B4N3P (space group Cm, No. 8)
functional: DFT-PBEsol
hole mass (harmonic mean over directions): 0.340 m_e
shear modulus (Hill average): 255.7 GPa
Young's modulus (Hill average): 590.0 GPa
Poisson's ratio (Hill average): 0.154
Vickers hardness (empirical estimate): 38.60 GPa

TiO2 (titanium(IV) oxide) (space group P3221, No. 154), ε_biax = -0.75% in the (0001) plane
functional: GFN1-xTB (tight binding)
hole mass (harmonic mean over directions): 2.648 m_e
energy relative to the unstrained cell: 0.357 meV/atom
mean in-plane stress, positive in tension: -0.465 GPa
measured: unstrained TiO2 (anatase, I41/amd): hole mass 0.8 m_e

GaB3N2As2 (space group Pmm2), at 4 GPa
functional: rev-vdW-DF2
remark: doubtful: the gap is so narrow that the bands may be inverted
hole mass (harmonic mean over directions): 0.223 m_e

Zn2SnSiO6 (space group R3, No. 146), ε_biax = -2.4% in the (0001) plane
functional: mBJ
remark: doubtful
hole mass (harmonic mean over directions): 2.132 m_e

HfSiO4 (hafnium(IV) silicate) (space group Pmc21, No. 26)
functional: optB86b-vdW
hole mass (harmonic mean over directions): 3.323 m_e

C3Si2 (space group R3m), +1.5% biaxial strain in the (0001) plane, other dimensions held
functional: DFT-PBEsol
hole mass (harmonic mean over directions): 0.601 m_e
energy relative to the unstrained cell: 7.768 meV/atom
mean in-plane stress, positive in tension: 8.303 GPa

Ti2Si3C5 (space group P3m1, No. 156), at 2 GPa
functional: DFT (r2SCAN)
hole mass (harmonic mean over directions): 1.516 m_e

RbBe2BO3F2 (space group R32, No. 155), under uniaxial strain of -1% in the [0001] direction
functional: mBJ
hole mass (harmonic mean over directions): 3.972 m_e

PbSrF4 (space group R-3m)
functional: PW91
hole mass (harmonic mean over directions): 5.132 m_e

CdZnGeO4 (space group Imma, No. 74)
functional: DFT-PBE
remark: doubtful
hole mass (harmonic mean over directions): 2.801 m_e

ordered Sn0.5Si0.5C (space group P63mc, No. 186), shear strain of +4.5% between the [1-100] and [0001] directions
functional: DFT (r2SCAN)
hole mass (harmonic mean over directions): 0.477 m_e
energy relative to the unstrained cell: 8.213 meV/atom
shear stress: 4.420 GPa

ordered Sn0.2Si0.8 (space group Cm, No. 8), ε_biax = +1% in the (010) plane
functional: DFT-PBE
remark: doubtful: the gap is so narrow that the bands may be inverted
hole mass (harmonic mean over directions): 0.175 m_e

SnSi2C3 (space group Cm, No. 8), +1.5% biaxial strain parallel to (001), zero out-of-plane strain
functional: DFT (r2SCAN)
hole mass (harmonic mean over directions): 0.426 m_e

ordered Rb0.4K0.6Cl (space group C2/m, No. 12), ε_biax = -2% in the (001) plane
functional: DFT-PBEsol
remark: doubtful
hole mass (harmonic mean over directions): 1.291 m_e

ordered Si0.5Ge0.5O2 (space group F-43m, No. 216)
functional: PBEsol+U
remark: doubtful
hole mass (harmonic mean over directions): 1.564 m_e

LiGaSn2O6 (space group R3, No. 146)
functional: revPBE+D3(BJ)
hole mass (harmonic mean over directions): 2.066 m_e

InGaScAlO6 (space group R3, No. 146)
functional: DFT-PBE
remark: doubtful
hole mass (harmonic mean over directions): 2.002 m_e

Na3BN2 (space group P21/c), +1.6% biaxial strain in the (100) plane
functional: AM05
hole mass (harmonic mean over directions): 3.768 m_e

Ga2Al2P3As (space group Amm2, No. 38)
functional: SCAN
hole mass (harmonic mean over directions): 0.263 m_e

Ta2VNbO10 (space group Amm2)
functional: DFT-PBE
remark: doubtful
hole mass (harmonic mean over directions): 4.667 m_e

diopside (calcium magnesium disilicate) (space group C2/c, No. 15), ε_biax = +2% in the (001) plane
functional: DFT (r2SCAN)
hole mass (harmonic mean over directions): 1.980 m_e
energy relative to the unstrained cell: 5.696 meV/atom
mean in-plane stress, positive in tension: 4.354 GPa

Y5Al3O12 (space group P-1)
functional: DFT-PBE
remark: doubtful
hole mass (harmonic mean over directions): 1.186 m_e

ordered In0.5Ga0.5P (space group Cm, No. 8)
functional: r2SCAN+D4
hole mass (harmonic mean over directions): 0.229 m_e

ordered In0.5Ga1.5O3 (space group Cm, No. 8), ε_biax = +3% in the (001) plane
functional: DFT-PBE
remark: doubtful
hole mass (harmonic mean over directions): 1.615 m_e